Calculated properties

With HSE06+D3(BJ), we obtain for Mg substituting for Cu (site 1 of 2) in Cu2ZnSnO4 in Pmm2 (1 in 8) (remark: doubtful: the cells may differ in a second way, such as a distortion that only some of them made, so their differences needn't come from the stated change) a N(E) within ~0.4 eV of E_F of 0.001 states/eV per atom. Calculations on PdIn2 in I4/mcm with DFT-r2SCAN yield an average volume per atom of 21 A^3/atom. With DFT-HSE06, we obtain for N-site Ge (Ge_N) (site 2 of 2) in orthorhombic zinc silicon nitride in Pna21, No. 33 (1 in every 16 substituted) a substitution energy E_sub of 6.6 eV. With DFT-HSE06, we obtain for RbK2P in Fm-3m a calculated E_g of 1.6 eV. Calculations on S substituting for O (next to 6 Sr) in BaSr3O4 in Pm-3m (1 in 16) with DFT-PBEsol yield a substitution energy E_sub of 1.8 eV. Calculations on a sheet of orthorhombic plutonium triiodide in Cmcm, No. 63 (1L) with rVV10 (remark: doubtful) yield a N(E) within ~0.2 eV of E_F of 1.359 states/eV per atom and a spin polarization around the Fermi energy of 100 %. Calculations on the monoclinic Pt7Sn3(100) surface in C2/m, No. 12 (t_film = 15.2 Å) with DFT-r2SCAN yield a N(E) within ~0.2 eV of E_F of 0.326 states/eV per atom. With SevenNet-0 (machine-learned potential), we obtain for rhombohedral Bi2ScAlO6 in R3, No. 146 an average volume per atom of 13 A^3/atom. Calculations on Ge-site Ga (Ga_Ge) (site 2 of 2) in orthorhombic Sr2AuGe3 in Fmmm, No. 69 (1 in every 12 substituted) with DFT-r2SCAN yield a N(E) within ~0.4 eV of E_F of 0.264 states/eV per atom. With DFT-PBEsol, we obtain for the tetragonal Y3Fe2B2N3(100) surface in I4/mmm, No. 139 (t_film = 6.8 Å) a vacuum work function of 3.2 eV. With DFT-PBEsol, we obtain for tetragonal RuNiAl2 in P4/mmm, No. 123 an average volume per atom of 12 A^3/atom. With DFT-HSE06, we obtain for orthorhombic Hf3Co2Si2Ge in Cmc21, No. 36 an average volume per atom of 15 A^3/atom. With TM, we obtain for the neutral O interstitial (O_i) in cubic Fr2AgSbCl6 in Fm-3m, No. 225 (30-atom supercell) a total magnetization of the cell of 2 Bohr magnetons. Calculations on monoclinic ZrTaW2C4 in P21/m, No. 11 with r2SCAN+SOC (remark: doubtful: it includes the strain energy of another functional's geometry) yield an E_form of -0.4 eV per atom. With DFT-r2SCAN, we obtain for W-site Mo (Mo_W) (15-fold site) in orthorhombic W3FeB3 in Cmcm, No. 63 (1 in every 18 substituted) a N(E) within ~0.4 eV of E_F of 0.497 states/eV per atom. Calculations on a neutral Au antisite on the Pt site (Au_Pt) in hexagonal PtAu in P63/mmc, No. 194 (platinum-rich, 48 atoms/cell) with r2SCAN+SOC (remark: doubtful: it includes the strain energy of another functional's geometry) yield a formation energy of -0.1 eV. With DFT-PBEsol, we obtain for the tetragonal Rb2MgCl2Br2(100) surface in I4/mmm, No. 139 (t_film = 10.0 Å) a calculated E_g of 3.9 eV. With MACE-MPA-0 (machine-learned potential), we obtain for monoclinic MgIrO4 in P21/c, No. 14 a bulk modulus B_0 of 140 GPa. With DFT-r2SCAN, we obtain for Al-site Sn (Sn_Al) (site 2 of 2) in rhombohedral InGa4Al2As7 in R3m, No. 160 (1 in every 8 substituted) a calculated energy of the lowest unoccupied state relative to the highest occupied state of 0.000 eV. Calculations on the tetragonal RuIr2Co(100) surface in I4/mmm, No. 139 (t_film = 7.5 Å) with DFT-r2SCAN (remark: doubtful) yield a vacuum work function of 5.1 eV. Calculations on hexagonal Lu5Si3 in P63/mcm, No. 193 with HSEsol yield a N(E) within ~0.4 eV of E_F of 0.382 states/eV per atom. Calculations on δ-Ni2Al3 in P-3m1, No. 164 with revTPSS yield a N(E) within ~0.4 eV of E_F of 0.288 states/eV per atom. Calculations on a neutral S-on-Se antisite (site 1 of 5) in Ta2W3S5Se5 in Cm (30-atom cell) with r2SCAN+D3(BJ) yield a N(E) within ~0.4 eV of E_F of 0.222 states/eV per atom. Calculations on CaMn3V4O12 in Im-3 with DFT-r2SCAN yield a N(E) within ~0.4 eV of E_F of 0.342 states/eV per atom, a spin polarization around the Fermi energy of 99.96 % and a maximum site-projected spin moment of 3.738 Bohr magnetons.